BeB12C2 [R-3m], (10-14) facet, outermost layer Be, subsurface 3 B / DFT-r2SCAN / WF: 5.10 eV
CuBSe2 [C2/m], (110) facet, outermost layer a half layer of Cu, subsurface B / DFT-r2SCAN / direction-averaged surface stress (tensile positive): 0.5 N/m